Q: What does r²SCAN give for V_C-N_C in B1 TiC (in the lowest form on its migration path) (remark: a rival form or path lies close; not checked against measurements)?
A: The relaxation volume is -0.8 Å³.

Task: estimate the r²SCAN result for F bound to the Al vacancy in AlIr (Pm-3m, No. 221) (F next to 8 Ir and 6 Al) (remark: the real crystal is probably full of vacancies, unlike this ideal one; rough, from a coarse k-mesh).
Answer: relaxation volume -2.2 Å³

Task: estimate the HSE result for Al_Sc in C-type Sc2O3 (in its lowest form at each charge) (remark: not checked against measurements).
Answer: relaxation volume (charge 0) -8.3 Å³, slope of the formation energy with tensile biaxial strain in the (001) plane (charge 0) 106 meV/%, slope of the formation energy with tensile strain under uniaxial stress along [110] (charge 0, minimum over orientations) 33 meV/% and slope of the formation energy with tensile strain under uniaxial stress along [110] (charge 0, maximum over orientations) 48 meV/%

Q: What does r²SCAN give for substitutional vanadium in Ta (Im-3m, No. 229) (remark: it's magnetic in only some functionals)?
A: The relaxation volume (216-site supercell) is -3.4 Å³, the distance from the defect atom to the nearest Ta atom is 2.82 Å, the Bader charge of the V defect atom is 0.41 e and the local magnetic moment of the V defect atom along the cell's is 1.44 μB.

Task: estimate the r²SCAN result for O_i-Si_Hf in ordered Hf0.5Zr0.5O2 (Pc, No. 7) (an ordered alloy, in its lowest form at each charge) (remark: not checked against measurements).
Answer: relaxation volume (charge +2, Fermi level at the valence band top) 9.0 Å³, relaxation volume (charge +2, Fermi level at the conduction band bottom) 13.1 Å³, slope of the formation energy with tensile biaxial strain in the (001) plane (charge +2, Fermi level at the valence band top) -172 meV/% and slope of the formation energy with tensile strain under uniaxial stress along [100] (charge +2, Fermi level at the valence band top) -104 meV/%

Q: What does r²SCAN give for C_Si in TiSi2 (Fddd, No. 70) (with a the shortest axis and c the longest) (remark: another form has nearly the same energy)?
A: The relaxation volume (192-site supercell) is -6.8 Å³, the distance from the defect atom to the nearest Si atom is 2.08 Å, the displacement of the C defect atom from the center of its site is 0.42 Å and the Bader charge of the C defect atom is -1.51 e.

Task: estimate the HSE result for Al on Ga's site next to F on N's site in wurtzite GaN (P63mc) (in its lowest form at each charge) (remark: not checked against measurements).
Answer: relaxation volume (charge 0) 3.9 Å³, slope of the formation energy with tensile biaxial strain in the (001) plane (charge 0) 26 meV/%, slope of the formation energy with tensile strain under uniaxial stress along [100] (charge 0, minimum over orientations) -35 meV/% and slope of the formation energy with tensile strain under uniaxial stress along [100] (charge 0, maximum over orientations) 88 meV/%

Task: estimate the r²SCAN result for Rh_Si in RhSi (Pnma, No. 62).
Answer: relaxation volume (96-site supercell) 4.2 Å³ and Bader charge of the antisite Rh atom -0.48 e